{"compound": "TiIrAl2", "space_group": "I-4m2, no. 119", "method": "rVV10", "average DOS within approximately ±0.2 eV of the Fermi level [states/eV per atom]": 0.467, "average electron speed at the Fermi level [10⁵ m/s]": 4.367}
{"compound": "PtZnIn", "space_group": "F-43m, no. 216", "system": "(110)-oriented surface, 8.7-Å-thick slab", "method": "r2SCAN+SOC", "remark": "doubtful: the k-mesh, or the interpolation on it, may be too coarse", "average DOS within approximately ±0.2 eV of the Fermi level [states/eV per atom]": 0.434}
{"compound": "MgLaSc2Pd4", "space_group": "R-3m", "system": "(11-20) surface, 4.6 Å film", "method": "DFT-PBEsol", "average DOS within approximately ±0.2 eV of the Fermi level [states/eV per atom]": 0.740}
{"compound": "Ti4TaAl5", "space_group": "P4/mmm, no. 123", "system": "(110)-oriented surface, 4.0-Å-thick slab", "method": "DFT-r2SCAN", "average DOS within approximately ±0.2 eV of the Fermi level [states/eV per atom]": 1.597}